Computed values

crystal  case  theory  remark  ΔEb for electron capture, q = -2 (classical, from potential energy curves along the configuration coordinate) [eV]  Marcus activation energy for electron capture by the defect in charge state -2 [eV]
monoclinic hafnium oxide  Sr–H complex (Sr_Hf–H_i), N↑ − N↓ equivalent to 1 μB at q = -2 and 0 μB at q = -3  DD-r2SCAN  one charge is never the lowest (negative U); the pair isn't bound at some charges; one vibration describes it poorly; such barriers missed their lab check, and real ones can be far lower  0.16  0.20